Simulation summary

## SiTe [Fm-3m]
r2SCAN+rVV10 results
cell volume per atom: 23.9 Å³ per atom

## hafnium oxide HfO [P-62m], compare: mixture
PBEsol against the same mixture relaxed again results
energy above the competing phase assemblage at the GGA-PBEsol level: 28 meV/atom

## SrPbNdCoTi2O9 [P3c1]
HSE06 results
remark: 4f levels left out
computed band-gap energy: 3.64 eV

## Au17Al12 [I-43m]
PBEsol results
crystal density: 12.72 g cm⁻³
energy relative to the most stable decomposition products: 203 meV/atom
D(E_F): 0.35 per eV per atom